Simulation summary

* Y4InGa3Al8 (I4/mmm): LDA (remark: doubtful: it includes the strain energy of another functional's geometry) excess enthalpy over a mechanical mixture of P4/mmm YGaAl<sub>2</sub> and P4/mmm YInAl<sub>2</sub> 2.957 meV/atom